Q: What does PBEsol give for orthorhombic In6 P5 Sb1 (C222) (remark: doubtful: the gap is so narrow that the bands may be inverted)?
A: The electron band mass is 0.02 m_0.

Task: estimate the TASK result for monoclinic B2 Mg1 S6 Sr2 (C2/m).
Answer: electron band mass 0.87 m_0

Task: estimate the r²SCAN+D3(BJ) result for monoclinic S4 Se2 Ti1 Zr1 (Pm).
Answer: electron band mass 0.98 m_0

Q: What does r²SCAN give for trigonal Cs1 I3 Tl2 (P-3m1)?
A: The electron band mass is 0.43 m_0.

Task: estimate the PBEsol result for trigonal Hg1 Mg2 Mn1 Te4 (P3m1) (remark: not the ground state; doubtful: the gap is so narrow that the bands may be inverted).
Answer: electron band mass 0.12 m_0

Q: What does LDA give for orthorhombic Ag1 Cl3 Zn1 (Cmc2_1)?
A: The electron band mass is 0.31 m_0.

Q: What does PBEsol+D3(BJ) give for Na3Li2I5 (Imm2)?
A: The electron band mass is 0.28 m_0.

Task: estimate the r²SCAN+D3(BJ) result for trigonal Al2 Se5 Zn2 (P-3m1).
Answer: electron band mass 0.30 m_0

Q: What does PBEsol give for Ga7P3As4 (R3m)?
A: The electron band mass is 0.07 m_0.

Q: What does HISS+SOC give for YGaOSe2 (P4/nmm)?
A: The electron band mass is 1.06 m_0.

Task: estimate the r²SCAN+D3(BJ) result for tetragonal In2 Li1 Na1 Te4 (I-4).
Answer: electron band mass 0.25 m_0

Q: What does rVV10 give for Sn3S2Se4 (Cm) (remark: doubtful)?
A: The electron band mass is 0.29 m_0.